ZnO, Na_{Zn} center, charge -1, atom: O with 3 Zn at 1.91 to 1.92 Å and 1 Na at 2.18 Å, 2.2 Å from the defect by HSE06 ΔSCF on r2SCAN geometries (remark: such values missed their lab check) => core-level O 1s binding-energy shift (relative to the perfect crystal) -1.12 eV
amorphous indium gallium zinc oxide with an atomic ratio of In:Ga:Zn = 5:1:3, Zn atom (bonded to 4 O; 3.47 Å from the defect) at an O vacancy (charge +2; the missing O was bonded to 1 Ga and 2 Zn; nearest metals Zn at 2.4 Å, Zn at 2.5 Å, Ga at 2.7 Å, In at 2.9 Å and Ga at 3.4 Å) by LAK on r2SCAN geometries (remark: such values missed their lab check; a learned potential made the glass) => quadrupole coupling C_Q of ⁶⁷Zn 33.3 MHz